LAK with a full core hole on r²SCAN geometries predicts that an O atom (neighbours Ga at 2.00 Å (which has 5 O), In at 2.11 Å (4 O), Zn at 2.14 Å (4 O), In at 2.26 Å (5 O); 2.76 Å from the defect) at an O vacancy (charge +2; the missing O was bonded to 2 In, 1 Ga and 1 Zn; nearest metals Ga at 2.0 Å, Zn at 2.0 Å, In at 2.2 Å, In at 2.7 Å and In at 2.8 Å) in low-density a-InGaZnO₄ (ρ = 5.53 g/cm³) (smeared by 1 eV, energy axis anchored to the peak position measured for ZnO) (remark: not checked against measurements; a learned potential made the glass) has a maximum cross-section σ_max of the 1st of 4 O K-edge absorption peaks of 0.78 Mb, a peak absorption cross section at the oxygen K edge (2nd peak out of 4) of 0.85 Mb, an O K-edge XAS peak height (absolute cross section, 3rd of 4 peaks) of 0.66 Mb and an oxygen K-edge X-ray absorption cross section at peak 4 of 4 of 0.46 Mb.

r²SCAN with a full core hole gives an O atom (neighbours Ga at 1.89 Å (which has 4 O), In at 2.11 Å (5 O), In at 2.21 Å (6 O), In at 2.41 Å (6 O)) in non-crystalline In-Ga oxide of metal composition In:Ga = 2:1 (pristine, quenched model 3, 1 eV broadening, energies calibrated against the measured ZnO peak) (remark: not checked against measurements; a learned potential made the glass) a maximum cross-section σ_max of the 1st of 3 O K-edge absorption peaks of 1.12 Mb, a peak absorption cross section at the oxygen K edge (2nd peak out of 3) of 0.48 Mb and an O K-edge XAS peak height (absolute cross section, 3rd of 3 peaks) of 0.97 Mb.

r²SCAN with half a core hole gives an O atom (neighbours Zn at 1.86 Å (which has 4 O), In at 2.07 Å (5 O), In at 2.09 Å (5 O); 1.98 Å from the defect) at an O vacancy (charge +2; the missing O was bonded to 2 In, 1 Ga and 1 Zn; nearest metals In at 2.5 Å, Zn at 2.5 Å, In at 2.6 Å, Ga at 3.1 Å and Ga at 3.1 Å) in a-In–Ga–Zn–O with cation ratio In:Ga:Zn = 3:2:1 (smeared by 1 eV, energy axis anchored to the peak position measured for ZnO) (remark: not checked against measurements; a learned potential made the glass) a maximum cross-section σ_max of the 1st of 3 O K-edge absorption peaks of 1.12 Mb, a peak absorption cross section at the oxygen K edge (2nd peak out of 3) of 1.20 Mb and an O K-edge XAS peak height (absolute cross section, 3rd of 3 peaks) of 0.38 Mb.